First-principles data

Crystal & Space group & Functional & Modulus of elasticity in shear [GPa] & Young modulus [GPa] \\
\hline
tetragonal Cu$_{3}$Au$_{7}$ & P4/mmm & DFT (PBEsol) & 29 & 83 \\
monoclinic NdSBr & P2$_{1}$/c & r2SCAN+rVV10 & 22 & 56 \\
rhombohedral Bi$_{4}$Te$_{3}$S$_{3}$ & R3m & r2SCAN+D4 & 18 & 45 \\
Pd5Pt5Cu2 & C2/m & DFT (r2SCAN) & 65 & 177 \\
monoclinic BeP$_{2}$ (beryllium diphosphide) & C2/c & r2SCAN+rVV10 & 78 & 184 \\
YPt3Ge & P4mm & DFT (r2SCAN) & 53 & 140 \\
tetragonal GaSI & I4$_{1}$/a & r2SCAN+rVV10 & 9 & 23 \\
NiGeF6 & R-3 & DFT (r2SCAN) & 41 & 93 \\
ZnSc2O2 & I4/mmm & DFT (r2SCAN) & 43 & 112 \\
orthorhombic Ca$_{5}$NbN$_{5}$ & Pbcm & DFT (r2SCAN) & 46 & 118 \\
rhombohedral Bi$_{8}$Se$_{3}$ & R$\bar{3}$m & r2SCAN+D4 & 18 & 46 \\
Sc3BO6 & Pnma & DFT (r2SCAN) & 86 & 223 \\
rhombohedral La$_{3}$ScO$_{6}$ & R$\bar{3}$ & DFT (r2SCAN) & 45 & 121 \\
tetragonal BeZnGe$_{2}$As$_{4}$ & I$\bar{4}$2m & r2SCAN+rVV10 & 51 & 125 \\
rhombohedral HgTl$_{2}$O & R3m & DFT (r2SCAN) & 9 & 24 \\
Sc6SbSe3 & P21/m & DFT (r2SCAN) & 34 & 87 \\
rhombohedral AgCrSe$_{2}$ (silver chromium diselenide) & R3m & DFT (r2SCAN) & 26 & 69 \\
Y3BiS6 & P21/m & DFT (r2SCAN) & 38 & 97 \\
half-Heusler NbCoSb & - & DFT (PBEsol) & 66 & 176 \\
Sc4Te4Se & C2/m & r2SCAN+rVV10 & 38 & 92 \\
Tl2GeS3 & P-1 & r2SCAN+rVV10 & 9 & 24 \\
hexagonal AgAlO$_{2}$ (silver aluminium oxide) & P6$_{3}$/mmc & r2SCAN+U & 64 & 171 \\
ScTiNi2Sn2 & R3m & DFT (r2SCAN) & 57 & 148 \\
DyAsO4 & I41/amd & DFT (r2SCAN) & 62 & 162 \\
orthorhombic CsCeSiSe$_{4}$ & P2$_{1}$2$_{1}$2$_{1}$ & DFT (r2SCAN) & 11 & 27 \\
KDyTe2 (potassium dysprosium telluride) & R-3m, No. 166 & DFT (r2SCAN) & 20 & 49 \\
monoclinic SrMgCl$_{4}$ & P2/c & DFT (r2SCAN) & 16 & 41 \\
orthorhombic Mn$_{3}$Fe & Pmmm & DFT (r2SCAN) & 55 & 136 \\
RuSn & P213 & DFT (r2SCAN) & 82 & 211 \\
tetragonal HfZrO$_{4}$ (hafnium zirconate) & P$\bar{4}$m2 & DFT (r2SCAN) & 63 & 171 \\
monoclinic Ge$_{2}$MoO$_{6}$ & C2/c & r2SCAN+U+rVV10 & 49 & 122 \\
orthorhombic SmPdSn & Pnma & DFT (r2SCAN) & 40 & 104 \\